Calculated properties

| compound | space group | functional | result |
|---|---|---|---|
| ordered Ta₀.₅Nb₀.₅ | No. 221 | r2SCAN meta-GGA | ε_2 at 3 eV excluding the intraband (Drude) term 19; ε_2 at 5 eV excluding the intraband (Drude) term 23 |
| Au₃MoTi₄ | No. 123 | r2SCAN meta-GGA | saturation magnetization 0.24 T; spin polarization at E_F 22 % |
| ZnIr₂Hf | No. 225 | r2SCAN meta-GGA | formation energy per atom -0.8 eV per atom |
| UGd₃O₇ | No. 2 | r2SCAN+U | electron band mass 14.00 m0 |